| Formula | Symmetry | Theory | Remark | Result |
|---|---|---|---|---|
| tetragonal K$_{2}$MgBr$_{4}$ | #139 | DD-r2SCANH with spin-orbit coupling | - | computed bandgap energy 6.86 eV |
| Sr2CdWO6 | P2_1/c | HSE06 | - | computed smallest direct band-gap energy E$_{g}$,dir 4.75 eV |
| NaSiBO4 | P1 | HSE06 | - | computed bandgap energy 7.44 eV |
| tetragonal Ba$_{2}$InBi$_{2}$F | #132 | r2SCAN+rVV10 | - | V/N 33.7 Å^3/atom |
| orthorhombic Cd$_{14}$SnSe$_{16}$ | #35 | r2SCAN+rVV10 | - | enthalpy of formation -0.68 eV atom⁻¹ |
| monoclinic Bi$_{3}$GeVMoO$_{12}$(010) | #3 | r2SCAN | may be polar | surface energy 0.38 J m-2 |
| orthorhombic Mg$_{2}$CdBeS$_{4}$(010) | #31 | r2SCAN+rVV10 | - | ionisation energy 6.81 eV |
| half-Heusler HfIrSb | - | r2SCAN+rVV10 | - | V/N 20.6 Å^3/atom |
| double perovskite La$_{2}$MgTiO$_{6}$ | - | r2SCAN+U | - | shear modulus μ 91 GPa; Young's modulus (Y) 229 GPa |
| tetragonal Ag$_{3}$SnGe$_{4}$P$_{6}$(211) | #121 | r2SCAN | may be polar | surface energy 0.82 J m-2 |
| orthorhombic Ti$_{3}$Ru$_{6}$AlSi$_{2}$ | #71 | r2SCAN | - | V/N 13.4 Å^3/atom |
| Zn2Sc2O5 | R3m | r2SCAN | - | shear modulus μ 56 GPa; Young's modulus (Y) 150 GPa |